Task: estimate the r²SCAN result for Sc3ZrN3 (space group I-43m, #217).
Answer: ΔHf -1.83 eV per atom

Task: estimate the r²SCAN result for Nb2MoSb (space group P4_2/mmc, #131).
Answer: ΔHf -0.24 eV per atom